Task: estimate the MACE-MPA-0 (machine-learned potential) result for neutral Sn on the Hf site in Zn₂HfSnO₆ in R3 (40 atoms per supercell, pure elements as reference).
Answer: formation energy 5.66 eV

Task: estimate the rev-vdW-DF2 result for a neutral Se vacancy defect (next to 2 Mo and 1 Nb) in Nb₂WMoSe₈ in Pmm2 (24 atoms per supercell, pure elements as reference).
Answer: formation energy 2.88 eV

Task: estimate the MACE-MPA-0+D3(BJ) (machine-learned potential) result for a neutral N vacancy defect (site 4 of 4) in Si₂GeN₄ in P2₁/m (28 atoms per supercell, pure elements as reference).
Answer: formation energy 4.89 eV

Q: What does PBE+D3(BJ) give for neutral Ga on the Se site in ordered GaTe₀.₅Se₀.₅ in P6̄m2 (32 atoms per supercell, pure elements as reference) (remark: doubtful)?
A: The formation energy is 2.38 eV.

Task: estimate the GGA-PBEsol result for a neutral Te vacancy defect in a sheet of HfTe₂ (hafnium ditelluride) (in the hafnium-rich limit, using a cell of 36 atoms).
Answer: formation energy 1.20 eV

Task: estimate the MACE-MPA-0 (machine-learned potential) result for neutral interstitial Cu in 2H-lead diiodide (Pb-rich chemical potentials, 27 atoms per supercell, biaxial ε∥ = -3% in (0001)) (remark: doubtful: it includes the strain energy of another functional's geometry).
Answer: formation energy 1.26 eV

Q: What does r2SCAN+D3(BJ) give for a neutral La vacancy defect (site 1 of 5) in La₅YO₉ in Cm (45 atoms per supercell, pure elements as reference)?
A: The formation energy is 13.70 eV.

Task: estimate the PBE+D3(BJ) result for a neutral O vacancy (site 2 of 6) in MgZn2O3 in P1 (24-atom cell, from the pure elements) (remark: doubtful: it includes the strain energy of another functional's geometry).
Answer: formation energy 4.48 eV